The Ti interstitial (Ti$_{\mathrm{i}}$) in beta-Si$_3$N$_4$ (P6$_3$/m) (in the energetically most favorable arrangement on its migration route) was studied in r2SCAN (remark: not checked against measurements), where its relaxation volume (charge +2, Fermi level at the valence band top) equals 2.9 Å³ and its relaxation volume (charge +2, Fermi level at the conduction band bottom) equals 7.5 Å³.
Within LAK on r2SCAN geometries, an O atom (bonded to 4 In at 2.14 to 2.25 Å) in amorphous form of In$_2$O$_3$ (sample 4, generated by quenching, no defect introduced) (remark: such values missed their lab check; a learned potential made the glass) is found to have a quadrupole coupling C_Q of ¹⁷O of 2.43 MHz.
A Ga atom (bonded to 5 O; to 4 O without the defect; 3.60 Å from the defect) at an O vacancy (charge 0; the missing O was bonded to 2 Ga and 1 Zn; nearest metals Zn at 1.4 Å, Ga at 1.6 Å, Ga at 2.6 Å, Ga at 3.2 Å and Zn at 3.5 Å) in a-InGaZnO$_4$ (cooling rate 3 K/ps) was studied in HSE06 on r2SCAN geometries (remark: such values missed their lab check; a learned potential made the glass), where its quadrupole coupling C_Q of ⁷¹Ga equals 19.3 MHz.
Within DD-r2SCAN, As on Si's site next to a vacancy of Si in diamond cubic Si (Fd-3m) (in its lowest form at each charge) is found to have a lowest principal value of the elastic dipole (positive if it expands the crystal) (charge 0) of -21.7 eV, a middle principal value of the elastic dipole (positive if it expands the crystal) (charge 0) of -4.7 eV and a highest principal value of the elastic dipole (positive if it expands the crystal) (charge 0) of 0.9 eV.
Within ωB97M-V/SMD//B3LYP-D4, the aqueous cleavage of the Si-Ge bond of Si(GeH3)(OH)2-GeH3 (a cluster model of SiGe) by water (3 further explicit waters, in pure water, associative path) (remark: this method missed its lab check; the change with temperature is unreliable; ωB97M-V's barriers for Ge and SiGe are far above those from measured etch rates) is found to have a Gibbs energy barrier at 80 °C (largest rise from the reactants or any minimum reached first) of 88.6 kJ/mol, a log10 of the Eyring rate per bond in s⁻¹ (80 °C, in pure water) of -0.2, a Gibbs energy barrier at 160 °C (largest rise from the reactants or any minimum reached first) of 103.8 kJ/mol and a log10 of the Eyring rate per bond in s⁻¹ (160 °C, in pure water) of 0.4.
Within r2SCAN molecular dynamics, one impact of a neutral 25 eV Ar atom on clean Mo(110) (impact along the surface normal, target point offset 0.1 Å from the center of the largest top-layer opening, initial lateral distances 1.56 and 1.72 Å to top Mo atoms, substrate temperature 0 K, depths referenced to the highest host atom, positive inward) (remark: one trajectory, not a mean) is found to have a distance from the projectile to its nearest atom (at 1.2 fs) of 4.22 Å, a distance from the projectile to its nearest atom (at 7.1 fs) of 3.62 Å, a distance from the projectile to its nearest atom (at 13 fs) of 3.05 Å, a distance from the projectile to its nearest atom (at 19 fs) of 2.51 Å, a distance from the projectile to its nearest atom (at 25.3 fs) of 2.06 Å and a distance from the projectile to its nearest atom (at 32.8 fs) of 1.80 Å.
an isolated system of one neutral zinc atom and one neutral krypton atom (classical trajectories on the repulsive branch of the lowest potential curve found, at the stated c.m. energy) was studied in scalar-relativistic CCSD(T) (remark: not checked against measurements), where its momentum-transfer cross section (at 100 eV) equals 3.97 Å², its momentum-transfer cross section (at 300 eV) equals 2.43 Å², its momentum-transfer cross section (at 1000 eV) equals 1.37 Å² and its momentum-transfer cross section (at 3000 eV) equals 0.709 Å².
TiO$_2$:Al (rutile, 2 Al_Ti + 1 V_O in 8 f.u.) (lowest-energy arrangement considered, -1% biaxial epitaxial strain, (110) film, space group Cm, ideal rutile axes ordered a ≤ b, single-domain state at 0 K with strain held fixed) was studied in PBEsol (remark: the same calculation in r2SCAN+rVV10 missed its lab check; the cell is polar, so this may be a frozen ferroelectric's response; undoped rutile TiO2 comes out much too soft), where its permittivity between fields of ±1 MV/cm (normal to the film) equals 25.6, its polarization induced by 1 MV/cm (normal to the film, in the stiffer sense) equals 2.11 μC/cm² and its energy density stored at 1 MV/cm (normal to the film, in the stiffer sense) equals 1.04 J/cm³.
the N(CH$_3$)$_2$* + O* → CH$_3$NCH$_2$* + OH* step on the (111) surface of Cu was studied in r2SCAN+rVV10//rev-vdW-DF2 (remark: not checked against measurements), where its reaction energy (each species adsorbed separately) equals -0.31 eV.
Sn in place of one Rh atom 5.2 Å below the Rh(110) surface was studied in rev-vdW-DF2 (remark: this method missed its lab check on pure metals; run without spin, though it may be magnetic), where its substitution energy (Sn taken from solid α-Sn, Rh returned to solid Rh) equals -0.51 eV.
Within HSE06, interstitial Li in C (Fd-3m) (in the lowest form on its migration path) (remark: the same calculation in r2SCAN missed its lab check) is found to have a relaxation volume (charge +1, Fermi level at the valence band top) of 5.3 Å³ and a relaxation volume (charge +1, Fermi level at the conduction band bottom) of 6.1 Å³.
Within r2SCAN, an In DB (neighbors: 2 P, 1 O) near the HfO$_2$/InP(001) interface (In-terminated InP) (0.9 Å into the InP from interface 2, the lower cation-terminated (001) face of InP against HfO2, total charge +1, reaction: In-H + H in a bond of the channel → bare In + H2) (remark: one path at one site in one model; the bonds that change differ from those named; the reactants have a lower arrangement; not checked against measurements) is found to have a forward barrier of 0.37 eV.
Within ωB97M-V/C-PCM//B3LYP-D4, water attack facilitated by H$_2$SO$_4$(aq) on the SiN_x model cluster SiF$_3$-N(SiH$_3$)$_2$ with rupture of the Si–N bond (reactants plus 3 explicit H2O, preformed etchant complex conc. 1 M, associative mechanism, alt. to lowest path found) (remark: this method missed its lab check; ωB97M-V's Si-N barriers are far below those from measured etch rates) is found to have a Gibbs energy barrier at 25 °C (largest rise from the reactants or any minimum reached first) of 53.9 kJ/mol.
A Zn atom (bonded to 3 O; to 4 O without the defect; 2.56 Å from the defect) at an O vacancy holding one H (charge +1; as H on metal; the missing O was bonded to 2 In and 2 Zn; nearest metals In at 2.1 Å, Zn at 2.2 Å, Zn at 2.6 Å, In at 2.6 Å and Zn at 3.3 Å) in amorphous InZnO_x (In/Zn = 2/1) was studied in HSE06 on r2SCAN geometries (remark: such values missed their lab check; a learned potential made the glass), where its quadrupole coupling C_Q of ⁶⁷Zn equals 54.3 MHz.
Within scalar-relativistic MP2, an isolated system of one neutral nitrogen atom and one neutral iridium atom (b = 0 trajectory on the lowest electronic state found, as a function of relative translational energy) (remark: not checked against measurements) is found to have a distance of closest approach (at 300 eV) of 0.665 Å, a distance of closest approach (at 1000 eV) of 0.4664 Å and a distance of closest approach (at 3000 eV) of 0.3146 Å.
Within HSE06, the in-layer N interstitial defect in free-standing ML 2H-MoTe$_2$ (remark: the same atoms are lower as another defect; not checked against measurements) is found to have a formation energy when neutral (from N2 gas) of 2.42 eV.
Within PBE0-D3(BJ) on r2SCAN+rVV10 geometries, one Kr atom in amorphous SiO$_2$ with one OH group per six Si atoms (Si$_{36}$O$_{75}$H$_6$ model) (one amorphous cell, at the diffusion path's bottleneck, nearest atom 0.87 Å from its center in the gas-free matrix, minimum penetrant–matrix distance Kr–H 2.74 Å) (remark: not checked against measurements; the glass is a bond-switching model) is found to have a barrier to permeation (highest point of the easiest path through the glass, relative to the free gas) of 1.05 eV and a barrier to diffusion (highest point of the easiest path through the glass, relative to the lowest site) of 1.22 eV.
Within HSE06 on r2SCAN+rVV10 geometries, polar orthorhombic (Pca21) HfO$_2$ with Sm on 12.5% of the cation sites and compensating vacancies on 3.12% of the O sites (zero stress, single Hf$_{28}$Sm$_4$O$_{62}$ SQS, homogeneous polarization switching via the tetragonal phase) (remark: not checked against measurements; the tetragonal structure is distorted; the reversed state isn't stable) is found to have a barrier to reach the tetragonal phase of 51.2 meV per formula unit.
A surface Ni atom (bonded to 5 Si, and to Ga of the adsorbate; 0.1 Å below the adsorbate-free surface's top heavy atom) beside reacted GaEt3 (split into C2H5Ga (on Ni) and 2 × C2H5 (on Si)) on bare (010) surface of NiSi (space group Pnma, b < a and b < c) (at a coverage of 0.89/nm²) was studied in RPBE ΔSCF on r2SCAN+rVV10 geometries (remark: its lab check passed, but had no case like this; the thin slab distorts; the surface is metastable, as it has a lower form; other products may be lower), where its core-level Ni 2p3/2 binding-energy shift (relative to the substrate's own line) equals -0.46 eV.
Within transition-state theory on rev-vdW-DF2//r2SCAN+rVV10, the reaction Hhfac → hfac* + H* (by O-H scission; Hhfac = hexafluoroacetylacetone (enol)) on clean W(110) (cell footprint 1.13 nm², gas pressure set to 10 Pa) (remark: this method missed its lab check on sticking probabilities) is found to have a Arrhenius activation energy of the reaction from the adsorbed state (250 °C) of 0.75 eV, a log10 of the rate constant of the reaction from the adsorbed state in s⁻¹ (250 °C) of 6.5, a log10 of the reverse rate constant in s⁻¹ (250 °C) of -7.0 and a log10 of the reaction probability per collision (250 °C) of 0.0.
The reaction SiCl4(g) → SiCl3* + Cl* (dissociative adsorption) at two bonded surface atoms (bare Ge and bare Ge) on H-terminated Ge(110) except at the reaction site (surface cell area 1.36 nm²) was studied in transition-state theory on r2SCAN+rVV10 (remark: this method missed its lab check on barriers), where its log10 of the rate of crossing the barrier in s⁻¹ (from the gas at 1 Torr, per free site, 300 °C) equals -1.5, its log10 of the rate of crossing the barrier in s⁻¹ (from the gas at 1 Torr, per free site, 400 °C) equals -1.1, its log10 of the rate of crossing the barrier in s⁻¹ (from the gas at 1 Torr, per free site, 500 °C) equals -0.8, its log10 of the rate constant of crossing the barrier in s⁻¹ (from the adsorbed state, 300 °C) equals 6.6, its log10 of the rate constant of crossing the barrier in s⁻¹ (from the adsorbed state, 400 °C) equals 7.3 and its log10 of the rate constant of crossing the barrier in s⁻¹ (from the adsorbed state, 500 °C) equals 7.9.
A Zn atom (neighbours O at 1.89, 1.96 and 2.19 Å; nearest metal Ga at 2.52 Å; 4.31 Å from the defect) with the most spin in its sphere at an O vacancy holding one H (charge 0; as H on metal; the missing O was bonded to 3 Ga; nearest metals Ga at 1.5 Å, Ga at 2.0 Å, Ga at 2.7 Å, Zn at 2.8 Å and Zn at 3.4 Å) in amorphous GaZnO_x (Ga/Zn = 2/1) was studied in LAK on r2SCAN geometries (remark: a learned potential made the glass; this form is never the stable one in HSE06), where its net s spin on the atom (in its PAW sphere) equals 0.122 electrons, its net p spin on the atom (in its PAW sphere) equals 0.078 electrons and its net d spin on the atom (in its PAW sphere) equals -0.007 electrons.
trifluoroacetylacetone (enol) adsorbed on Si0.5Ge0.5(100)-(2×1), with one H on each dimer atom (molecular adsorbate, areal density 0.82 nm⁻²) was studied in r2SCAN+rVV10 (remark: one random arrangement of the alloy; at best metastable, as a reacted form is lower in r2SCAN+rVV10), where its deformation energy of the surface equals 0.04 eV, its deformation energy of the adsorbate equals 0.01 eV, its interaction energy of the deformed adsorbate and surface equals -0.44 eV and its nonlocal dispersion term of the adsorption energy equals -0.38 eV.
CsCl-type RhBe was studied in RPBE + Boltzmann transport with electron-phonon scattering (remark: the same calculation in r2SCAN missed its lab check), where its phonon-limited resistivity at 295 K equals 6.63 μΩ cm and its electron mean free path at 295 K, as ρλ over the phonon-limited resistivity equals 8.31 nm.
Within HSE06, an O vacancy near the SiO$_2$/4H-SiC interface on the polar basal-plane faces (SiO$_2$/4H-SiC interface #2 (C-face, (000$\bar{1}$)), 3.8 Å on the amorphous SiO$_2$ side, bonded to 2 Si) (remark: one site in one model) is found to have a net spin moment (charge state +2) of 0.00 μB and a shortest distance across the vacancy, Si-Si (charge state +2) of 5.78 Å.
Within PBEsol, h-BN-like GaN with 16.7% B substitution on the cation sublattice, layers constrained to be planar (+3% biaxial strain relative to the wurtzite phase's (0001) plane, one Ga$_{40}$B$_8$N$_{48}$ SQS cell) (remark: not checked against measurements) is found to have a lattice constant a of 3.166 Å and a lattice constant c of 5.036 Å.
the reaction NbCp(CO)4* → Nb(cyclo[CCHCHCHCH])(CO)4* + H* on Si-terminated NbSi2(10-12) precovered with 15.6 Nb per nm² (2.05 nm² surface supercell) was studied in optB88-vdW//rev-vdW-DF2 (remark: the same calculation in rev-vdW-DF2 missed its lab check on clean surfaces' barriers; the barrier may be too high, as the path starts above the reactants' lowest state; the clean surface was searched harder than the layer; the clean surface's value is doubtful), where its energy of the transition state less that on the clean surface, both relative to the gas equals -6.14 eV.
the aqueous cleavage of the In-N bond of [In(OH)3-NH2]⁻ (a cluster model of InN in an alkali) by water (3 further explicit waters, in pure water, hydrolysis) was studied in ωB97M-V/C-PCM//B3LYP-D4 (remark: this method missed its lab check; the change with temperature is unreliable; the metal has fewer neighbors than in many solids, so may react far more easily than its film; the metal may hold too few waters; ωB97M-V's barriers on metals are below measured ones), where its log10 of the Eyring rate per bond in s⁻¹ (80 °C, in pure water) equals 9.2 and its log10 of the Eyring rate per bond in s⁻¹ (160 °C, in pure water) equals 10.0.
The reaction O-H* + HfCl4 → O-HfCl3* + HCl at a full inhibitor layer of butyltrihydroxysilane (bound by Si(nBu)(OH)3 + H* → SiC4H11O2* + H2O; 2.8 per nm²) on non-crystalline SiO$_2$ with 4.1 surface OH groups per square nanometer (1.45 nm² surface unit cell) was studied in optB88-vdW//r2SCAN+rVV10 (remark: not checked against measurements; one patch of a glass that a learned potential made; the slab has a lower form), where its transition-state energy (relative to the separated reactants) equals -0.40 eV, its activation barrier (from the adsorbed state) equals 1.22 eV, its shift of the transition-state energy by the inhibitor (inhibited less uninhibited surface, each at its best site) equals 0.30 eV, its reaction energy (from the separated reactants to the adsorbed products) equals -0.54 eV and its reaction energy (from the separated reactants to the separated products) equals -0.27 eV.
Within transition-state theory on optB88-vdW//r2SCAN+rVV10, the reaction HfCpCl3 → Hf(C5H5)Cl2* + Cl* (HfCpCl3 = trichloro(cyclopentadienyl)hafnium) on clean TiSi$_2$(001) with the C54 structure (cell footprint 1.57 nm², gas pressure set to 10 Pa) (remark: r2SCAN+rVV10 missed its lab check on sticking probabilities; an upper limit; no saddle was found; the slab has a lower form) is found to have a log10 of the reaction probability per collision (250 °C) of 0.0.
An H atom (neighbours Zn at 1.71 Å (which has 4 O), Zn at 1.72 Å (4 O); nearest O at 2.43 and 2.46 Å) with the most spin in its sphere at interstitial H (charge 0; as H on metal; nearest metals Zn at 1.7 Å, Zn at 1.7 Å, Ga at 2.5 Å, Zn at 2.9 Å and In at 3.4 Å) in amorphous InGaZnO_x (In/Ga/Zn molar ratio 1/3/6) was studied in LAK on r2SCAN geometries (remark: a learned potential made the glass; the structure isn't a minimum in HSE06; this form is never the stable one in HSE06), where its isotropic ¹H hyperfine coupling equals 719 MHz, its principal ¹H hyperfine value (smallest in size) equals 717 MHz, its principal ¹H hyperfine value (middle in size) equals 719 MHz and its principal ¹H hyperfine value (largest in size) equals 721 MHz.
Within ωB97M-V//ωB97X-D3(BJ), gaseous Rh(CO)(PH3) (name: carbonyl(phosphine)rhodium) (remark: a ground state's spin is unsure) is found to have a change in the cation's energy on relaxing from the neutral's geometry of -0.31 eV.